Crystal & Space group & lab value & Theory & Remark & Result \\
\hline
GdHfTa$_3$C$_5$ & Cm & - & DFT-r2SCAN & - & elastic shear modulus 187.4 GPa; E-modulus 453 GPa \\
V4FeGe3 & P-31m & - & DFT-PBEsol & - & net spin moment 0.0 μ_B/atom \\
LaMg$_3$Sb$_3$ & P6$_3$/mmc & - & r2SCAN+rVV10 & - & volume per atom 31 Å3/atom \\
NaCaBi & Pnma & - & DFT-r2SCAN & - & volume per atom 31 Å3/atom \\
Ba$_2$GaTaO$_6$ & R$\bar{3}$m & - & DFT-r2SCAN & - & formation enthalpy -3.0 eV per atom \\
VPd$_2$ & Immm & - & DFT-PBE & - & net spin moment 0.0 μ_B/atom \\
ZrNi3Au2 & R3m & - & DFT-r2SCAN & - & elastic shear modulus 78 GPa; E-modulus 206 GPa \\
MgOs & P4/mmm & - & DFT-r2SCAN & - & volume per atom 15 Å3/atom \\
Ba$_3$MoO$_6$ & P$\bar{1}$ & - & DFT-r2SCAN & - & ρ 6.03 g/cm³; ΔE vs. competing phases 28 meV/atom; cohesive energy of the solid 5.66 eV per atom \\
Rb3Nd2Ag3O6 & R-3 & - & DFT-HSE06 & 4f levels left out & theoretical direct gap E$_g$^dir 3.77 eV \\
LiTiBO4 & I-4 & - & DFT-r2SCAN & - & ρ 2.86 g/cm³; ΔE vs. competing phases 80 meV/atom; cohesive energy of the solid 6.21 eV per atom \\
cesium azide & R$\bar{3}$m & CsN3 (I4/mcm): formation enthalpy -2.4 kcal/mol (298 K) & r2SCAN+rVV10 & - & formation enthalpy -0.2 eV per atom \\